Computed values

- MgCdAl4S8 [F-43m]: DFT-r2SCAN directional harmonic mean hole mass ⟨1/mh*⟩⁻¹ 0.866 m₀
- monoclinic WMo2S6 [No. 8], two-dimensional structure, 2 layers: DFT-PBE directional harmonic mean hole mass ⟨1/mh*⟩⁻¹ 0.978 m₀
- orthorhombic RbYCdN2 [No. 16]: optB88-vdW directional harmonic mean hole mass ⟨1/mh*⟩⁻¹ 2.427 m₀
- cubic Ca4SiBr4 [No. 215]: DFT (LDA) directional harmonic mean hole mass ⟨1/mh*⟩⁻¹ 0.434 m₀
- tetragonal BaPbSn2O6 [No. 121]: DFT-PBE directional harmonic mean hole mass ⟨1/mh*⟩⁻¹ 1.808 m₀
- orthorhombic ordered Ga0.8Al0.2P [No. 44]: DFT-PBE directional harmonic mean hole mass ⟨1/mh*⟩⁻¹ 0.230 m₀
- rhombohedral La2AlGaO6 [No. 148]: PBE+D3 (remark: doubtful) directional harmonic mean hole mass ⟨1/mh*⟩⁻¹ 1.640 m₀
- rhombohedral CsKGe2I6 [No. 160]: DFT-PBEsol directional harmonic mean hole mass ⟨1/mh*⟩⁻¹ 0.101 m₀, highest Γ-point phonon frequency of the simulation cell 163.5 cm^-1
- rhombohedral Mg2SiGeO6 [No. 146]: DFT-PBE directional harmonic mean hole mass ⟨1/mh*⟩⁻¹ 2.190 m₀, Hill-averaged shear modulus GH 104.9 GPa, Hill-averaged Young's modulus 262.7 GPa, highest Γ-point phonon frequency of the simulation cell 712.1 cm^-1, mixing energy relative to MgGeO3 and MgSiO3 in the R-3 structure 6.352 meV/atom, polycrystalline Poisson's ratio ν (Hill average) 0.252
- monoclinic Bi3SbSeTe5 [No. 8]: optB88-vdW (remark: doubtful: the gap is so narrow that the bands may be inverted) directional harmonic mean hole mass ⟨1/mh*⟩⁻¹ 0.070 m₀
- rhombohedral SnZnTe2 [No. 160], two-dimensional structure, 2 layers: rev-vdW-DF2 directional harmonic mean hole mass ⟨1/mh*⟩⁻¹ 0.173 m₀
- tetragonal ordered Mg0.2Hg0.8S [No. 119]: PBE+D3 directional harmonic mean hole mass ⟨1/mh*⟩⁻¹ 0.133 m₀